First-principles data

With r2SCAN+D3(BJ), we obtain for tin replacing phosphorus (4-fold site) in monoclinic MgP$_{4}$ (P2$_{1}$/c) (1/32 substitution) a calculated widest DOS gap near the Fermi level E$_{F}$ of 0.356 eV and a calculated HOMO-LUMO gap of 0.356 eV. Calculations on a neutral vacancy on the francium sublattice (8-fold site) in tetragonal Fr$_{3}$LuF$_{6}$ (I4/m) (30-atom host supercell) with HSE06 yield a calculated widest DOS gap near the Fermi level E$_{F}$ of 7.144 eV, a calculated HOMO-LUMO gap of 0.000 eV, a net magnetic moment of the simulation cell (spin only) of 1 Bohr magnetons and a maximum site-projected spin moment of 0.103 Bohr magnetons. Calculations on a neutral vacancy on the sodium sublattice in orthorhombic Na$_{2}$FeSe$_{2}$ (Ibam) (30-atom host supercell) with HISS (remark: not the ground state; doubtful: the cells may differ in a second way, such as a distortion that only some of them made, so their differences needn't come from the stated change) yield a calculated widest DOS gap near the Fermi level E$_{F}$ of 2.013 eV and a calculated HOMO-LUMO gap of 2.013 eV. With HSE06, we obtain for a neutral vacancy on the oxygen sublattice (site 2 of 3) in monoclinic Sr$_{2}$AlBiO$_{6}$ (P2$_{1}$/c) (40-atom host supercell) a calculated widest DOS gap near the Fermi level E$_{F}$ of 2.152 eV and a calculated HOMO-LUMO gap of 2.152 eV. With r²SCAN, we obtain for triclinic Ga$_{3}$Al$_{2}$PAs$_{4}$ (P1) a calculated widest DOS gap near the Fermi level E$_{F}$ of 1.730 eV and a calculated HOMO-LUMO gap of 1.730 eV. Calculations on a neutral vacancy on the chlorine sublattice (4-fold site) in rhombohedral KNa$_{2}$SbCl$_{6}$ (R3) (30-atom host supercell) with DSH (remark: doubtful) yield a calculated widest DOS gap near the Fermi level E$_{F}$ of 3.474 eV. Calculations on neutral zinc on the selenium site (site 5 of 6) in trigonal Cd$_{5}$ZnSe$_{6}$ (P3m1) (36-atom host supercell) with PBEsol (remark: doubtful: the moment doesn't fit the electron count, so bands are partly filled on this k-mesh) yield a calculated widest DOS gap near the Fermi level E$_{F}$ of 0.532 eV and a calculated HOMO-LUMO gap of 0.000 eV. Calculations on orthorhombic GdMnGe$_{2}$O$_{7}$ (Cmme) with RS-DDH yield a calculated widest DOS gap near the Fermi level E$_{F}$ of 3.970 eV, a calculated HOMO-LUMO gap of 3.970 eV and a maximum site-projected spin moment of 6.943 Bohr magnetons.